DFT results

Task: estimate the GGA-PBEsol result for tetragonal Ca$_{4}$BiS$_{2}$I in I4/mmm (remark: doubtful).
Answer: average high-frequency dielectric constant 7.470 and n$_{avg}$ (long-wavelength limit, mean over directions) 2.733

Task: estimate the r²SCAN+D4 result for trigonal AlSbO$_{4}$ in P3$_{1}$21 (in the unit cell of AlAsO$_{4}$).
Answer: average high-frequency dielectric constant 3.074, n$_{avg}$ (long-wavelength limit, mean over directions) 1.753 and linear birefringence (e-ray index minus o-ray index) 0.009

Task: estimate the GGA-PBEsol result for tetragonal KLi$_{2}$SbSe$_{4}$ in I$\bar{4}$2m (remark: doubtful).
Answer: average high-frequency dielectric constant 5.801 and n$_{avg}$ (long-wavelength limit, mean over directions) 2.409

Task: estimate the r²SCAN+D3(BJ) result for tetragonal KNaLiVTe$_{4}$ in I$\bar{4}$ (remark: doubtful).
Answer: average high-frequency dielectric constant 7.890 and n$_{avg}$ (long-wavelength limit, mean over directions) 2.809